- hexagonal WTeS (P6_3mc, no. 186): r²SCAN volume 22.3 Å³/atom
- monoclinic TiVSe4 (P2/m, no. 10), scheme: MBD-FI, parts: layers: HSE06+MBD-FI (on r2SCAN+rVV10's structures) exfoliation energy in HSE06+MBD-FI 19.8 meV/Å²
- rhombohedral SiNF (R3m, no. 160): HSE calculated least direct gap 6.60 eV
- tetragonal KAg2PS4 (I-42m, no. 121): HSE magnetic moment 0.00 μB/atom